First-principles data

With r2SCAN, we obtain for YZnAl (P6̄m2, no. 187) a plasma frequency ω_p of 5.03 eV, an RMS Fermi velocity of 5.57 ×10⁵ m/s, a ρλ of 12.3 ×10⁻¹⁶ Ω m², a lowest plasma frequency ω_p of 4.79 eV, a largest intraband plasma frequency of 5.49 eV and a best-axis ρλ of 9.41 ×10⁻¹⁶ Ω m².
With r2SCAN, we obtain for LaBi₂O₄Se (P4/mmm, no. 123) an O magnetic moment of 0.04 μ_B and a Se magnetic moment of 0.74 μ_B.
With r2SCAN, we obtain for La₅NiZn₂ (Pbam, no. 55) a 3d orbital population per Zn atom (occupied states) of 9.9 and a barycentre of the filled part of the Zn 3d band referenced to the Fermi energy of -7.04 eV.
With r2SCAN, we obtain for TbYSi₂O₇ (C2, no. 5) an energy spacing of the two uppermost valence bands of 0.08 eV.
Calculations on Mn3Pd2Pt3 (Cmmm) with r2SCAN yield a formation energy from the elements of -0.6 eV/atom.
With r2SCAN, we obtain for Gd₂ZnGa₃ (Cm, no. 8) a plasma frequency ω_p of 2.98 eV, an RMS Fermi velocity of 5.55 ×10⁵ m/s, a ρλ of 31.5 ×10⁻¹⁶ Ω m², a lowest plasma frequency ω_p of 2.70 eV, a largest intraband plasma frequency of 3.43 eV and a best-axis ρλ of 24.3 ×10⁻¹⁶ Ω m².
Calculations on Er₁₁In₆Si₄ (I4/mmm, no. 139) with r2SCAN yield a formation energy from the elements of -0.7 eV/atom.
Calculations on Cs2KYAs2 (Ibam) with r2SCAN+rVV10 yield a bulk modulus (K) of 18.9 GPa.
With HSE06, we obtain for Li3La2PaSe6 (C2/m) a calculated band gap of 0.0 eV.
Calculations on MnZr₂TaO₈ (C2/m, no. 12) with r2SCAN+U yield an electron DOS mass m_de of 2.0 mₑ, a conduction band effective density of states N_c at 300 K of 7.2e+19 cm⁻³, a spacing of the two lowest conduction bands in the spin channel of the CBM of 2.13 eV, a spin splitting between the conduction band edges of 1.69 eV, a hole effective mass of 2.8 mₑ and a hole density-of-states effective mass of 3.2 mₑ.
Calculations on La₂ZnGa₇ (P4̄m2, no. 115) with r2SCAN yield a bandwidth of hyperbolic dispersion of 0.00 eV and an avg. Im ε_inter for λ from 800 to 2500 nm of 47.
With r2SCAN+U, we obtain for BaLuFe₄O₇ (P2₁, no. 4) a convex hull distance ΔE_hull of 33 meV per atom and a mass per unit volume of 6.06 g/cm^3.
Calculations on Na₅Co₂O₅ (C2/c, no. 15) with r2SCAN+U yield a mean Na Bader volume of 8.9 Å^3, a mean Co Bader volume of 14.0 Å^3 and a mean O Bader volume of 18.3 Å^3.
Calculations on β-Zr₂O(PO₄)₂ with r2SCAN yield a ratio of bulk modulus to shear modulus of 2.45, a longitudinal sound velocity of 8.16 km/s, a transverse sound velocity of 4.20 km/s, a mean sound velocity v_m of 4.70 km/s, a θ_Debye of 591 K and a κ_min of 1.6 W/m-K.
Calculations on LiHfRhSn (F4̄3m, no. 216) with r2SCAN + SOC yield a bandgap (r2SCAN, SOC included) of 1.43 eV.
With r2SCAN, we obtain for CaLa₂Au₈ (C2/m, no. 12) a worst-axis ρ_0λ of 36.8 ×10⁻¹⁶ Ω m².
With r2SCAN, we obtain for EuZn₂Ge₂ (I4/mmm, no. 139) an orbital-resolved DOS at E_F for Eu 5d (eV⁻¹ per Eu atom) of 0.36, an orbital-resolved DOS at E_F for Eu 4f (eV⁻¹ per Eu atom) of 0.25, an orbital-resolved DOS at E_F for Zn 3d (eV⁻¹ per Zn atom) of 0.011, an orbital-resolved DOS at E_F for Ge 4s (eV⁻¹ per Ge atom) of 0.067 and an orbital-resolved DOS at E_F for Ge 4p (eV⁻¹ per Ge atom) of 0.22.
With r2SCAN, we obtain for YAg₂Sn₂ (I4/mmm, no. 139) a bulk modulus B of 76 GPa.
With r2SCAN, we obtain for LaPt₂Ga₃ (Cmcm, no. 63) an interband ε_2 at 3 eV of 11 and an interband ε_2 at 5 eV of 9.7.
With r2SCAN, we obtain for Cs₂Ba(O₂)₂ (I4̄2d, no. 122) an electric field gradient V_zz at Cs of 7.77 ×10²¹ V/m², an EFG asymmetry parameter η at the Cs site of 0.62, a magnitude of the Cs quadrupole coupling constant of 0.644 MHz, a position of the highest-frequency peak in the cesium NQR spectrum of 0.132 MHz, an electric field gradient V_zz at Ba of 12.0 ×10²¹ V/m² and an EFG asymmetry parameter η at the Ba site of 0.00.
With r2SCAN, we obtain for HfMnAl (Amm2, no. 38) a Bader partial charge averaged over Hf sites of 1.08 e, a Bader partial charge averaged over Mn sites of -0.87 e and a Bader partial charge averaged over Al sites of -0.21 e.
With r2SCAN, we obtain for Na3Cd2AuO6 (C2/m) a hole effective mass m_h* at 12° from the (100) normal of 1.7 mₑ, a hole effective mass m_h* at 12° from [001] of 2.6 mₑ and an effective hole mass parallel to b of 2.9 mₑ.
With r2SCAN+rVV10, we obtain for Ra2PuS6 (P42/nmc) an electron mass m* in the basal (ab) plane of 30 mₑ.
With r2SCAN, we obtain for KTl2MgF5 (Immm) a conduction-band effective mass of 0.71 mₑ.